Q: What does r2SCAN+rVV10 give for an unsupported 6-cation-layer (100) slab cleaved from ferroelectric o-HfO2 (Pca21) (polar axis ∥ c, uncapped, 1×2 cell, Hf-site Y doping in the surface cation plane, 2 Y and 1 O vacancy per 51 Å²) (remark: not checked against measurements; the doped film is only metastable)?
A: The dopant solution energy (bixbyite Y2O3 consumed, monoclinic HfO2 formed) is 0.081 eV per Y and the E_vac offset change vs. undoped film (dopant-side face − far face) is -1.19 eV.

Task: estimate the PBEsol on r2SCAN+rVV10 geometries result for a vacuum-separated ZrO2 (101) slab containing 6 cation planes and constructed from the tetragonal structure (space group P42/nmc) (Miller indices based on a 3.6 × 3.6 × 5.2 Å unit cell, unpassivated, 2 Y_Zr + 1 V_O per 45 Å² cell, Y in the surface cation layer) (remark: not checked against measurements).
Answer: dopant solution energy (bixbyite Y2O3 consumed, monoclinic ZrO2 formed) -0.632 eV per Y and E_vac offset change vs. undoped film (dopant-side face − far face) -0.49 eV

Q: What does LDA on r2SCAN+rVV10 geometries give for a free-standing (100) film of 6 cation layers cut from polar orthorhombic (Pca21) Hf0.5Zr0.5O2 (polar axis c, Hf and Zr in alternate planes, 1×2 cell, bare, doped with 2 Y for Hf and 1 O vacancy per 51 Å² cell, dopants in the second cation layer at the face with the lower vacuum level before doping) (remark: not checked against measurements; the doped film is only metastable)?
A: The dopant solution energy (bixbyite Y2O3 consumed, monoclinic HfO2 formed) is 0.349 eV per Y and the doping-induced change in the vacuum-level step (face with the higher undoped vacuum level minus face with the lower) is 0.36 eV.

Q: What does r2SCAN+rVV10 give for an isolated slab of 8 cation layers cleaved from bulk α-Al2O3 (corundum, R-3c) along the (01-12) plane (indexed on a 4.8 × 4.8 × 13.0 Å cell, 2×2 cell, bare, doped with 1 Y for Al per 97 Å² cell, dopants in the second cation layer) (remark: not checked against measurements)?
A: The solution energy (taking up bixbyite Y2O3 and giving off corundum) is 1.799 eV per Y and the E_vac offset change vs. undoped film (dopant-side face − far face) is 0.08 eV.